DFT results

Compound & Case & Functional & Total lanthanum spin population [electrons] & Total oxygen spin population [electrons] & Total zirconium spin population [electrons] \\
\hline
hexagonal lanthanum oxide & Zr–vacancy defect pair (Zr$_\text{La}$–Va$_\text{O}$), charge -2, spin 3/2, on the O site with 4 La at a mean 2.39 Å, about C3v symmetry & PBEsol on HSE06 geometries & 1.74 & 0.90 & 0.36 \\